DFT results

At the one-shot HSE06 on r2SCAN+rVV10 orbitals and geometries level, a vacuum-separated ZrO<sub>2</sub> (010) slab containing 6 cation planes and constructed from the non-centrosymmetric orthorhombic structure (space group Pca2_1) (bare 1×2 slab, polar axis along c) (remark: this method missed its lab check; the k-mesh can miss a band edge) shows a bulk-referenced ionization potential on the side with the higher vacuum level of 9.10 eV and an ionisation energy from the bulk band edge (face with the lower vacuum level) of 8.39 eV.
According to RPBE, a substitutional nickel atom in molybdenum [Im-3m] (remark: the same calculation in PBEsol missed its lab check) has an isotropic elastic dipole (positive for lattice expansion) of -6.0 eV.
At the transition-state theory on optB88-vdW//r2SCAN+rVV10 level, the reaction [C5H7O2]* + Ru(chd)(CO)3 → [C5H7O2]Ru(chd)(CO)2* + CO (Ru(chd)(CO)3 = tricarbonyl(1,3-cyclohexadiene)ruthenium) at a full inhibitor layer of acetylacetone (enol) (bound by Hacac → C5H7O2* + ½ H2; 3.4 per nm²) on bare TiN(100) surface (at a gas pressure of 10 Pa, in a 1.78 nm² simulation cell) (remark: not checked against measurements; a structure isn't fully relaxed; from a constrained structure, not a true saddle; its electronic state is in doubt; the final products' energy is unknown; with estimated vibrations) shows a log10(net TOF / s⁻¹) at 150 °C, without competing reactions of -62.3, a log10(net TOF / s⁻¹) at 250 °C, without competing reactions of -51.0 and a log10(net TOF / s⁻¹) at 350 °C, without competing reactions of -43.2.
According to B3LYP-D4/C-PCM, the second transition state in the aqueous cleavage of the Si-O bond of SiH2(OH)-OSiH3 (a cluster model of hydrogen silsesquioxane) by HF (3 further explicit waters, etchant at 1 mol/L, associative path; at this point: H transfer) has a d(Si–O) for the bond to the leaving group of 1.916 Å and an imaginary-mode frequency ν<sub>i</sub> (magnitude) of 534 cm-1.
At the r2SCAN+rVV10 level, the 6-cation-layer brookite TiO<sub>2</sub>(001) slab in vacuum (both surfaces with 2 × (2 F in place of one O) per 50 Å² cell each, indexed to a 9.2 Å × 5.4 Å × 5.1 Å cell) (remark: not checked against measurements; the k-mesh can miss a band edge) shows an electron affinity from the bulk band edge for the surface with the higher vacuum level of 5.51 eV and a χ (bulk CBM, lower-E<sub>vac</sub> side) of 5.26 eV.
At the r2SCAN with half a core hole level, a hydroxyl's O at interstitial H (charge +1) in a-InGaO (In:Ga = 1:1) (remark: such values missed their lab check; a learned potential made the glass; some sites include a lasting rearrangement of the glass) shows a centroid of the O K-edge X-ray absorption spectrum between 528 and 548 eV, broadened by 1 eV, aligned to the experimental peak of ZnO and averaged over the 3 sites where O is coordinated by 2 In of 540.00 eV, a normalized first moment of the O K-edge XAS (528 to 548 eV, 1 eV broadening, aligned to the measured ZnO peak), averaged across the 5 sites with bonds to 2 In and 1 Ga of 540.35 eV, a centroid of the O K-edge X-ray absorption spectrum between 528 and 548 eV, broadened by 1 eV, aligned to the experimental peak of ZnO and averaged over the 3 sites where O is coordinated by 3 In of 539.67 eV, a normalized first moment of the O K-edge XAS (528 to 548 eV, 1 eV broadening, aligned to the measured ZnO peak), averaged across the 4 sites with bonds to 1 In and 1 Ga of 540.35 eV, an O K-edge XANES onset energy shift with respect to the same atom in the defect-free host, 16-site average of 1.98 eV and a displacement of the oxygen K-edge absorption threshold energy from the same atom's defect-free value, minimum over 16 sites of 1.06 eV.
At the ωB97X-D3(BJ) level, the gas-phase adduct of Ni(CO)<sub>3</sub> with CH<sub>3</sub>OH preceding oxidative addition to form NiH(CH<sub>3</sub>O)(CO)<sub>3</sub> (calculated as a singlet) shows an entropy with respect to the infinitely separated reactants (298 K, 1 bar) of -132.1 J/(mol K) and a sum of Hirshfeld charges on the atoms of the first reactant of -0.17 e.
According to hybrid DFT (HSE06), H_i point defect near the interface of a-HfO<sub>2</sub> on a-Al<sub>2</sub>O<sub>3</sub> (distance to interface 2 = 0.8 Å, in a-Al<sub>2</sub>O<sub>3</sub>, CN(O) = 1 at q = +1, CN(Hf) = 2 at q = -1) (remark: one site in one model; a metastable level; the H stays a proton, with its electrons on the stack's own atoms; a charge may be bound only by the small cell; its depth differs with its charge; this method missed its lab check) has a (+1/0) charge transition level above the a-HfO<sub>2</sub> VBM of 4.95 eV, a depth of the (+1/0) defect level below the conduction band edge of amorphous HfO<sub>2</sub> of 0.60 eV, a (+1/0) charge transition level above the a-Al<sub>2</sub>O<sub>3</sub> VBM of 4.74 eV and a depth of the (+1/0) defect level below the conduction band edge of amorphous Al<sub>2</sub>O<sub>3</sub> of 0.70 eV.
At the ωB97M-V/SMD//B3LYP-D4 level, the first transition state in the aqueous cleavage of the Ga-O bond of Ga(OH)2(H2O)-OSn(OH)3 (a cluster model of an oxide of In, Ga, Zn or Sn, such as IGZO or ITO) by H2O2 (keeping its O-O bond) (3 further explicit waters, etchant at 1 mol/L, a path on which the metal first binds the new group; at this point: Ga-O forms and H transfer) shows a Wiberg index of the scissile Ga–O bond to the leaving group of 0.52, an IAO-derived charge of the gallium center of 1.35 e, a q<sub>IAO</sub>(leaving O) of -0.83 e and a Wiberg bond index (WBI) for the incipient Ga–O bond of 0.21.
According to hybrid DFT (HSE06), O-vacancy defect in a-In-Ga-Zn-O of metal composition In:Ga:Zn = 3:1:1 (atomic) (average of 3 O sites with 2 In, 1 Ga and 1 Zn as nearest neighbors) (remark: a learned potential made the glass; not checked against measurements; the RPA puts such levels lower in energy; leaves out sites that trap nothing; some of its traps are shallow in r2SCAN, and may ionise in a larger cell) has a (2+/0) thermodynamic transition level below the conduction band edge of -0.68 eV and a CTL (+2/0) depth from the CBM, including any downhill hop at each charge of -0.92 eV.
At the HSE06 on r2SCAN geometries level, silica [P3<sub>1</sub>21] (α-quartz polymorph, unconfined uniaxial compression parallel to [2-1-10]) (remark: not checked against measurements) shows a compressive strength of the perfect crystal (estimated at the strain of the r²SCAN stress peak) of 14.4 GPa.
At the optB88-vdW//rev-vdW-DF2 level, the reaction IrH(CO)* → IrH* + CO* on Ir(111) (remark: the same calculation in rev-vdW-DF2 missed its lab check) shows an energy barrier for the surface reaction from the adsorbed initial state of 0.41 eV.
At the HSE06 (relaxed in HSE06) level, oxygen vacancy in amorphous In–Ga–O (In:Ga = 3:1) (simulation cell of 180 atoms, sample ID 2, Fermi level at the conduction band bottom, energies vs. ½O<sub>2</sub>) (remark: a learned potential made the glass; not checked against measurements) shows a ΔE<sub>f</sub>(min) + ΔE<sub>m</sub>(long-range) for charge state +2 of 3.16 eV.
According to scalar-relativistic Hartree-Fock, a pair of neutral He and Ta atoms in vacuum (zero of energy at infinitely separated atoms, lowest electronic state obtained) (remark: not checked against measurements; lacks spin-orbit coupling, which matters here) has an E<sub>int</sub> at R = 0.6 Å of 141.8 eV, an E<sub>int</sub> at R = 0.7 Å of 85.38 eV, an E<sub>int</sub> at R = 0.8 Å of 53.77 eV, an E<sub>int</sub> at R = 0.9 Å of 34.68 eV, an E<sub>int</sub> at R = 1 Å of 22.52 eV and an E<sub>int</sub> at R = 1.1 Å of 14.58 eV.
At the LAK on r2SCAN geometries level, an H atom (of a hydroxyl; nearest O at 1.017 and 1.59 Å; its O has Zn at 1.91 Å (which has 4 O), Zn at 1.95 Å (4 O), Zn at 2.07 Å (4 O)) at interstitial H (charge +1; as a hydroxyl; nearest metals Zn at 2.2 Å, Zn at 2.4 Å, Zn at 2.5 Å, Ga at 2.7 Å and Zn at 2.9 Å) in a-GaZnO (Ga:Zn = 2:1) (remark: such values missed their lab check, which had only other elements; a learned potential made the glass) shows a nuclear quadrupole coupling constant C_Q of ²H of 0.155 MHz and a η<sub>Q</sub> of 0.05.
At the scalar-relativistic r2SCAN level, a pair of neutral Nb and Cd atoms in vacuum (zero of energy at infinitely separated atoms, lowest electronic state obtained) (remark: not checked against measurements) shows an E<sub>int</sub> at R = 0.3 Å of 11513.6 eV, an E<sub>int</sub> at R = 0.35 Å of 7917.8 eV, an E<sub>int</sub> at R = 0.4 Å of 5461.7 eV, an E<sub>int</sub> at R = 0.45 Å of 3873.6 eV, an E<sub>int</sub> at R = 0.5 Å of 2844.9 eV and an E<sub>int</sub> at R = 0.6 Å of 1636.7 eV.
At the B2GP-PLYP-D3(BJ)//ωB97X-D3(BJ) level, the gas-phase dissociation SF4Br → SF3Br + F (remark: not checked against measurements; a species has a lower, rearranged form; the neutral has a lower form) shows a BDE at 0 K of 1.43 eV.
At the hybrid DFT (HSE06) level, NiPRh [P4/nmm] (r2SCAN-relaxed structure) shows a ballistic conductance per unit area across the (001) plane of 0.210 ×10¹⁵ S/m², a ballistic conductance per unit area across the (100) plane of 0.219 ×10¹⁵ S/m², a ballistic conductance per unit area across the (110) plane of 0.218 ×10¹⁵ S/m², a ballistic conductance per unit area across the (101) plane of 0.214 ×10¹⁵ S/m² and a ballistic conductance per unit area across the (111) plane of 0.214 ×10¹⁵ S/m².
At the ωB97M-V//ωB97X-D3(BJ) level, gaseous TaF4(NH2) (name: amidotetrafluorotantalum) shows a Ta-centred 5d character of the orbital holding the additional electron in the structurally relaxed anion of 72 %, a F-centred 2p character of the orbital holding the additional electron in the structurally relaxed anion of 14 %, a H-centred 1s character of the orbital holding the additional electron in the structurally relaxed anion of 5 %, a share of the attached electron's orbital in the relaxed anion not accounted for by the isolated atoms' occupied shells of 8 % and a r<sub>rms</sub> (added-electron orbital, anion at its optimized geometry) of 1.4 Å.
According to PBE0-D3(BJ)//ωB97X-D3(BJ), gaseous Se(NH2)⁺ (singlet, cation of: amidoselenium) has a ΔE<sub>elec</sub>(triplet − singlet) of 0.12 eV.
According to optB88-vdW//rev-vdW-DF2, the reaction CH2NC* → CH2* + CN* on Co/Si-terminated CoSi(100) (remark: the same calculation in rev-vdW-DF2 missed its lab check) has an energy barrier for the surface reaction from the adsorbed initial state of 1.02 eV.
At the rev-vdW-DF2 level, adsorbed NO on the Ni/Si-terminated (111) surface of NiSi (in-plane cell area 1.16 nm²) shows a work function of the adsorbate-covered surface at 0.9 per nm² of 5.04 eV and a mean net charge per adsorbate from Bader analysis, coverage 0.9 per nm² of -2.23 e.
According to DFT (LDA), polar orthorhombic (Pca21) Hf0.5Zr0.5O2 with Zn on 3.12% of the cation sites and compensating vacancies on 1.56% of the O sites ((001) film at -2% biaxial strain, one quasi-random Zr16Hf15ZnO63 cell, single domain, axis 1 the long one and 3 along the polarization as counted from fluorite) (remark: not checked against measurements) has an e33 of -0.96 C m⁻², an e31 of -0.51 C m⁻², an e32 of -1.82 C m⁻², an e15 of 0.02 C m⁻² and an e24 of 0.88 C m⁻².
According to PBE0-D3(BJ), gaseous In(dmap) (dmap: 1-dimethylamino-2-propoxo) has a dipole moment μ of 3.76 D, an orbital energy of the HOMO of -5.85 eV, a calculated frontier orbital energy gap of 4.89 eV, a ZPE correction to the electronic energy of 449.7 kJ mol⁻¹, a S⦵(298 K) of 422 J/(mol K) and an ω of the strongest IR band (harmonic) of 2991 cm-1.